Computed values

According to SCAN+rVV10, Mo replacing Nb (Mo<sub>Nb</sub>) (site 3 of 5) in tetragonal SnVNb<sub>14</sub> [P4/mmm, No. 123] (1 in every 28 substituted) (remark: doubtful: it includes the strain energy of another functional's geometry) has an energy of substitution of -0.1 eV. At the PBEsol level, Sn replacing Sb (Sn<sub>Sb</sub>) in monoclinic CdSbP [C2, No. 5] (1 in every 8 substituted) shows an energy of substitution of 0.5 eV. At the MACE-MPA-0 (machine-learned potential) level, P replacing C (P<sub>C</sub>) in hexagonal Sc<sub>4</sub>GeC<sub>2</sub>Bi [P-6m2, No. 187] (1 in every 8 substituted) shows an energy of substitution of -1.1 eV. At the HSE06 level, Na replacing Rb (Na<sub>Rb</sub>) in orthorhombic RbH<sub>3</sub>O<sub>2</sub> [Cmc2<sub>1</sub>, No. 36] (1 in every 6 substituted) shows an energy of substitution of 0.4 eV. At the r²SCAN level, S replacing As (S<sub>As</sub>) in tetragonal In<sub>2</sub>AsSb [P4/nmm, No. 129] (1 in every 8 substituted) shows an energy of substitution of -0.5 eV. According to rev-vdW-DF2, Si substituting for Ge (next to 5 Ge, 2 Mo and 3 W) in WMo4Ge10 [Fmmm] (1 in 30) (remark: doubtful: it includes the strain energy of another functional's geometry) has an energy of substitution of -0.5 eV. At the r²SCAN level, As substituting for S (next to 1 In, 2 Mg and 1 Sc) in MgScInS4 [Imma] (1 in 16) shows an energy of substitution of 2.9 eV. At the PET-OMat-S (machine-learned potential) level, As replacing Se (As<sub>Se</sub>) in tetragonal Ga<sub>2</sub>ZnSe<sub>4</sub> [P-42m, No. 111] (1 in every 16 substituted) shows an energy of substitution of 1.5 eV. At the r2SCAN+D3(BJ) level, S replacing Se (S<sub>Se</sub>) (site 1 of 4) in triclinic MoNbTi<sub>2</sub>Se<sub>8</sub> [P1, No. 1] (1 in every 32 substituted) shows an energy of substitution of -0.4 eV. According to r²SCAN, Fe replacing Mn (Fe<sub>Mn</sub>) in cubic MnMoV<sub>2</sub> [Fm-3m, No. 225] (1 in every 8 substituted) has an energy of substitution of 0.2 eV. According to GAM, Ta replacing W (Ta<sub>W</sub>) in triclinic WCuO<sub>4</sub> [P-1, No. 2] (1 in every 4 substituted) (remark: not the ground state; doubtful: it includes the strain energy of another functional's geometry) has an energy of substitution of -0.6 eV. At the optB88-vdW level, S replacing N (S<sub>N</sub>) (next to 1 Cr, 1 Ti and 4 W) in tetragonal Cr<sub>2</sub>WTiN<sub>2</sub> [P4mm, No. 99] (1 in every 8 substituted) (remark: doubtful: it includes the strain energy of another functional's geometry) shows an energy of substitution of 3.8 eV. According to r²SCAN, Pd replacing Pt (Pd<sub>Pt</sub>) (4-fold site) in tetragonal Pt<sub>3</sub>FeY<sub>2</sub>Ge<sub>4</sub> [P-4m2, No. 115] (1 in every 12 substituted) has an energy of substitution of 0.5 eV. According to PBEsol, Cu replacing Ag (Cu<sub>Ag</sub>) in tetragonal GaAgS<sub>2</sub> (1 in every 8 substituted) has an energy of substitution of -0.2 eV. At the r²SCAN level, Te substituting for Sb in famatinite Cu3SbS4 [I-42m] (1 in 4) shows an energy of substitution of 1.4 eV. At the HSE06 level, Mn substituting for Sc in LaSc2In3 [P4/mmm] (1 in 8) (remark: doubtful) shows an energy of substitution of 0.8 eV. According to HSE06, Sn substituting for Ta (16-fold site) in Ta3Nb3Co7 [R3m] (1 in 12) (remark: doubtful: it includes the strain energy of another functional's geometry) has an energy of substitution of -0.1 eV. At the r²SCAN level, Sr substituting for Ba (site 1 of 2) in Ba4La3YTe8 [R-3m] (1 in 8) shows an energy of substitution of 0.4 eV. At the SevenNet-0 (machine-learned potential) level, As substituting for S in Tl2HSI [P4mm] (1 in 6) shows an energy of substitution of 1.3 eV. According to PET-OMat-S (machine-learned potential), Ga replacing Si (Ga<sub>Si</sub>) (5-fold site) in orthorhombic SnPt<sub>4</sub>La<sub>2</sub>Si<sub>3</sub> [C222, No. 21] (1 in every 9 substituted) has an energy of substitution of 0.1 eV. At the r2SCAN+D3(BJ)+SOC level, Li substituting for W in WP2 [Cmc21] (1 in 12) (remark: doubtful: it includes the strain energy of another functional's geometry) shows an energy of substitution of 1.5 eV. At the r2SCAN+D3(BJ) level, Hf substituting for W (next to 11 Pd and 1 W) in W3Pd13 [Amm2] (1 in 6) shows an energy of substitution of -2.9 eV. At the r2SCAN+D3(BJ)-ATM level, Ge substituting for Al (site 6 of 7) in GaAl7P3As5 [Pm] (1 in 14) shows an energy of substitution of 2.2 eV. At the HSE06 level, Ga replacing Zn (Ga<sub>Zn</sub>) (9-fold site) in monoclinic Zn<sub>5</sub>PtY<sub>2</sub> [P2<sub>1</sub>/m, No. 11] (1 in every 20 substituted) shows an energy of substitution of -0.5 eV.